- Ba2 Hf1 O4 [I4/mmm]: r²SCAN heat of formation -3.42 eV per atom
- Cr1 O6 Sb1 Ti1 [P4<sub>2</sub>nm]: HSE (remark: without scattering by spins) lattice thermal conductivity along the a axis at 300 K from the Boltzmann transport equation with HSE06 19.60 W m-1 K-1, HSE06 phonon thermal conductivity in the b direction at 300 K from Boltzmann transport theory 19.60 W m-1 K-1, lattice thermal conductivity along the c axis at 300 K (BTE, HSE06) 21.85 W m-1 K-1, average isotopically pure lattice thermal conductivity at 300 K (BTE, HSE06) 20.56 W m-1 K-1, κ<sub>ph</sub> at 300 K along the most thermally conductive direction, from the BTE at the HSE06 level 21.85 W m-1 K-1